First-principles data

At the HISS level, a silver–vacancy defect pair (Ag_Zn–v_Zn) in zinc(II) oxide (ZnO) (total magnetic moment 0 μB for q = -1 and 1 μB for q = -2) (remark: a lower electronic state was found; such barriers missed their lab check, and real ones can be far lower) shows a classical barrier for electron capture at charge state -1 (configuration-coordinate diagram) of 0.50 eV, a Marcus barrier for conduction-band electron capture by the -1 charge state of 0.57 eV, a classical activation energy for hole capture at charge -2, from the CC diagram of 0.17 eV and a Marcus barrier height for hole trapping at the defect with charge -2 of 0.11 eV. At the DD-r2SCAN level, beryllium-site boron (B_Be) in wurtzite beryllia (spin magnetic moments of 0 and 1 μB in charge states -3 and -4, respectively, metastable in charge state -3) (remark: the same atoms are lower as another defect; an unsure charge correction; such barriers missed their lab check, and real ones can be far lower) shows a classical barrier for electron capture at charge state -3 (configuration-coordinate diagram) of 0.01 eV and a Marcus barrier for conduction-band electron capture by the -3 charge state of 0.02 eV. According to DFT-r2SCAN, an iron–vacancy defect pair (Fe_Ga–v_N) in gallium(III) nitride (GaN) (spin magnetic moments of 5 and 4 μB in charge states +3 and +2, respectively, metastable in charge state +2) (remark: one charge would lose its carrier to a band; such barriers missed their lab check, and real ones can be far lower) has a classical activation energy for hole capture at charge +2, from the CC diagram of 0.46 eV. At the DFT-r2SCAN level, a zirconium–zirconium defect pair (Zr_Si–Zr_Si) in alpha-quartz silicon dioxide (total magnetic moment 1 μB for q = +1 and 0 μB for q = 0) (remark: it has rearranged away from the named sites; the pair isn't bound at some charges; from an extrapolated curve; such barriers missed their lab check, and real ones can be far lower) shows a classical activation energy for hole capture at charge 0, from the CC diagram of 0.47 eV and a Marcus barrier height for hole trapping at the defect with charge 0 of 0.42 eV. According to DFT-r2SCAN, Sc on Hf's site next to a vacancy of O in monoclinic HfO2 (P21/c) (on the O site with 4 Hf neighbours at a mean 2.20 Å, net spin 0 μB at charge -1 and 1 μB at charge -2) (remark: the pair isn't bound at some charges; one charge would lose its carrier to a band; such barriers missed their lab check, and real ones can be far lower) has a classical barrier for electron capture at charge state -1 (configuration-coordinate diagram) of 0.22 eV. At the DFT-HSE06 level, Be on Al's site next to interstitial H in wurtzite AlN (P63mc) (net spin 1 μB at charge -1 and 0 μB at charge -2) (remark: one charge is never the lowest (negative U); the pair isn't bound at some charges; such barriers missed their lab check, and real ones can be far lower) shows a classical barrier for electron capture at charge state -1 (configuration-coordinate diagram) of 0.16 eV, a Marcus barrier for conduction-band electron capture by the -1 charge state of 0.27 eV, a classical activation energy for hole capture at charge -2, from the CC diagram of 1.21 eV and a Marcus barrier height for hole trapping at the defect with charge -2 of 0.40 eV. According to DFT-HSE06, silicon-site chromium (Cr_Si) in 3C-carborundum (No. 216) (total magnetic moment 1 μB for q = +1 and 2 μB for q = 0) (remark: such barriers missed their lab check, and real ones can be far lower) has a classical barrier for electron capture at charge state +1 (configuration-coordinate diagram) of 2.13 eV, a Marcus barrier for conduction-band electron capture by the +1 charge state of 2.26 eV, a classical activation energy for hole capture at charge 0, from the CC diagram of 0.03 eV and a Marcus barrier height for hole trapping at the defect with charge 0 of 0.03 eV. According to DFT-r2SCAN, a zinc–oxygen defect pair (Zn_Si–O_i) in elemental silicon (Si) (spin magnetic moments of 0 and 1 μB in charge states 0 and -1, respectively, metastable in charge state 0) (remark: from an extrapolated curve; such barriers missed their lab check, and real ones can be far lower) has a classical barrier for electron capture at charge state 0 (configuration-coordinate diagram) of 0.00 eV.